Simulation summary

sodium nickel oxide (Na2NiO3) (space group Fddd, #70); r2SCAN+U; 3d orbital population per Ni atom (occupied states) 8.0; centre of gravity of the occupied Ni 3d states with respect to the top of the valence band -3.27 eV; 2p orbital population per O atom (occupied states) 5.0; centre of gravity of the occupied O 2p states with respect to the top of the valence band -2.03 eV